At the r²SCAN+rVV10 level, ordered Ta0.375Nb0.625Co in Cm (remark: doubtful: it includes the strain energy of another functional's geometry) shows a ΔE_mix vs. Cmcm TaCo and Cmcm NbCo of 0.714 meV per atom.